First-principles data

According to PBEsol, Au3Sn (I4/mmm) has a mean atomic volume of 18.7 A^3/atom.

According to LDA, Nb4CrCuB4 (P4/m) has a mean atomic volume of 11.0 A^3/atom.

According to PBEsol, ordered Ba0.25Sr0.75O2 (Fmmm) (-1% uniaxial deformation along [001]) has a mean atomic volume of 15.5 A^3/atom.

At the r²SCAN level, CrCu7 (Fm-3m) shows a mean atomic volume of 12.0 A^3/atom.

At the r2SCAN+D3(BJ) level, VMoWReSe8 (Pmm2) shows a mean atomic volume of 20.0 A^3/atom.

According to MACE-MPA-0 (machine-learned potential), Mg2LuBiO6 (R3) has a mean atomic volume of 12.4 A^3/atom.

At the PET-OMat-S (machine-learned potential) level, V3Cr3Ge2 (Pmm2) shows a mean atomic volume of 12.7 A^3/atom.

According to PBEsol, ZrCo6Sn4Si2 (P-6m2) has a mean atomic volume of 14.3 A^3/atom.